DFT results

crystal; space group; case; method; remark; result
monoclinic IGZO; P2/m, no. 10; technetium replacing gallium, cation-ordered cell, M = 1 μB at charge +3, M = 2 μB at charge +2; HISS + one-dimensional multiphonon theory with HSE06 coupling; "the repulsion is overstated; such values missed their lab check badly, and real capture can be far faster"; direct nonradiative multiphonon hole capture cross section at room temperature, initial charge state +2 2.5e-22 cm²
single Pt adatom on 4H-SiC(0001), with one H on each top Si atom; -; surface reaction allowed; DFT-PBEsol; "the same calculation in r2SCAN+rVV10 missed its lab check; it reacts with the surface, and a lower structure may well be missing; the program warned about an electronic state"; binding energy relative to the free atom (positive = bound) 4.76 eV
cubic boron nitride; F-43m, no. 216; (110) antiphase boundary, after in-plane rigid-body translation from the ideal structure, hole concentration 10×10²⁰ cm⁻³; LDA on r2SCAN geometries; not checked against measurements; planar fault energy 5598 mJ/m²
gas-phase reaction ZrF2Cl2 → ZrFCl2 + F; -; -; PBE0-D3(BJ); not checked against measurements; "bond dissociation enthalpy at 298 K 624.5 kJ/mol; reaction entropy at 298 K and 1 bar 141 J/(mol K)"
bare Mo(110); -; "reaction NMe2* + H* → HNMe2 (ligand's removal by adsorbed hydrogen; following HNMe2 → NMe2* + H*), 1.12 nm² cell"; RPBE//r2SCAN+rVV10; not checked against measurements; energy change of reaction, final state = separated products 0.98 eV
fourth transition state in the aqueous cleavage of the Si-Si bond of SiH(NH2)2-SiH3 (a cluster model of silicon-rich nitride) by HF2⁻; -; "3 further explicit waters, etchant at 1 mol/L, associative path; at this point: H transfer"; ωB97M-V/SMD//B3LYP-D4; -; "IAO charge on the central Si atom 1.67 e; IAO partial charge of the leaving silicon atom 0.06 e"
cubic mercury; Im-3m, no. 229; relaxed using the r2SCAN functional; DFT-r2SCAN; the lattice has imaginary phonons at 295 K in one or more functionals; "ballistic-limit conductance per cross-sectional area, current crossing the (001) plane 0.297 ×10¹⁵ S/m²; ballistic-limit conductance per cross-sectional area, current crossing the (110) plane 0.317 ×10¹⁵ S/m²; ballistic-limit conductance per cross-sectional area, current crossing the (111) plane 0.321 ×10¹⁵ S/m²"
α-cristobalite SiO2(101) with 4.9 Q3 silanols (single Si-OH) per nm²; -; reaction O-H* + AlMe2Cl → O-AlMeCl* + CH4 (first ligand exchange), cell cross-section 1.63 nm² parallel to the surface; r2SCAN+rVV10; not checked against measurements; "adsorption energy before reaction, E(adsorbed) − E(separated) -1.44 eV; ΔE_rxn from the separated reactants to the separated products -2.84 eV; pre-desorption reaction energy, from separated reactants to adsorbed products -3.00 eV; energy required to desorb the gaseous product 0.16 eV"